formula, symmetry, functional, remark, alloy formation enthalpy from the Pnma parent compounds SrY2O4 and SrSc2O4 [meV atom⁻¹]
Sr2Y3ScO8, Pmn21, r2SCAN+D3(BJ)-ATM, doubtful: it includes the strain energy of another functional's geometry, 8.833